According to r2SCAN+rVV10, the reaction SiF4(g) → SiF3* + F* (dissociative adsorption) at two bonded surface atoms (bare Ge and bare Ge) on Ge(110) surface with its remaining dangling bonds terminated by H (1.36 nm² cell) (remark: this method missed its lab check on barriers; a higher saddle may lie on the way) has an activation barrier (from the adsorbed state) of 0.78 eV, a transition-state energy (relative to the separated reactants) of 0.55 eV, a reverse barrier of 1.11 eV and an overall barrier (largest rise from any state to a later one) of 0.78 eV.
According to RPBE//r2SCAN+rVV10, the ligand transfer F* + SiBr4 → Br* + SiFBr3, which hands Br to a top Al atom (originally bonded to 2 O and 2 F) on non-crystalline Al$_{2}$O$_{3}$ with 7.2 F atoms per square nanometre (1.11 nm² cell) (remark: r2SCAN+rVV10 missed its lab check on barriers; one patch of a glass that a learned potential made; the surface is metastable, as it has a lower form) has an activation barrier (from the adsorbed state) of 0.71 eV, a transition-state energy (relative to the separated reactants) of 0.90 eV, a reverse barrier (from the adsorbed products) of 0.79 eV and an overall barrier (largest rise from any state to a later one, desorption included) of 0.90 eV.
According to r2SCAN+rVV10, the ligand transfer F* + SiCl3(CH3) → Cl* + SiFCl2(CH3), which hands Cl to a top Hf atom (originally bonded to 6 F) on HfF$_{4}$(100) surface (1.52 nm² cell) (remark: this method missed its lab check on barriers) has an activation barrier (from the adsorbed state) of 0.86 eV, a transition-state energy (relative to the separated reactants) of 0.09 eV and a reverse barrier (from the adsorbed products) of 0.95 eV.
At the r2SCAN on r2SCAN+rVV10 geometries level, the reaction Si-O + H2S → Si-SH + H-O of one molecule with one Si-O bond in Si$_{2}$N$_{2}$O glass (at one 1.64 Å bond picked as typical, with the attacked Si bonded to 1 O and 3 N, and the leaving O to 2 Si at an angle of 133° to the bond) (remark: barely checked against measurements; a learned potential made the glass; other bonds change too; probably about 0.2 eV too low, to judge by coupled cluster on molecules; includes the molecule's move from another atom, where it may react more easily; the attacked bond doesn't fully break) shows an activation barrier (from the molecule's lowest state beside the bond) of 2.14 eV.